Simulation summary

A P dopant on a Si site (PSi) in β-trisilicon tetranitride (1E20 defects/cm3 of charge -1, P shifted off its lattice site (interstitial-like, adjacent vacancy), no phonon scattering by carriers, direction-averaged) was studied in HSE06 (partly with r2SCAN force constants) + T-matrix and Boltzmann transport (remark: the same calculation in r2SCAN missed its lab check on dopants that give free carriers; the defect's scattering is probably a little low; this method makes the pure crystal's conductivity far too high), where its 1/κ_defective − 1/κ_pristine at room temperature equals 4.0 m K/kW.